## RbBrCl$_2$ (R$\bar{3}$m)
PET-MAD-S 1.6 (machine-learned potential) results
lowest zone-centre optic mode frequency (negative when imaginary): 58.36 cm^-1

## Sr$_4$ZnIn (P4/mmm), +2.4% uniaxial strain along [001]
GGA-PBEsol results
lowest zone-centre optic mode frequency (negative when imaginary): 32.99 cm^-1

## Al$_4$NPAs$_2$ (P$\bar{4}$2m), -2% biaxial strain in the (001) plane
HSE results
lowest zone-centre optic mode frequency (negative when imaginary): 111.6 cm^-1

## Sr2AgGa3 (Pmm2)
PET-OMAD-S (machine-learned potential) results
lowest zone-centre optic mode frequency (negative when imaginary): 67.99 cm^-1

## Na$_2$PdH$_6$ (Fm$\bar{3}$m)
r²SCAN results
lowest zone-centre optic mode frequency (negative when imaginary): 141.7 cm^-1
average electronic part of the relative permittivity: 3.302
direction-averaged n(0): 1.817
double refraction (n$_e$ − n$_o$): 0.000

## Zr3SSeTe4 (P3m1), -1% biaxial strain in the (0001) plane
r²SCAN+rVV10 results
lowest zone-centre optic mode frequency (negative when imaginary): 19.30 cm^-1

## Rb$_2$K$_3$AuO$_2$Te (Pmm2)
r²SCAN results
lowest zone-centre optic mode frequency (negative when imaginary): 50.17 cm^-1
average electronic part of the relative permittivity: 3.176
direction-averaged n(0): 1.782

## Sn2CdS2Se (P3m1)
PET-MAD-S 1.6 (machine-learned potential) results
lowest zone-centre optic mode frequency (negative when imaginary): 35.18 cm^-1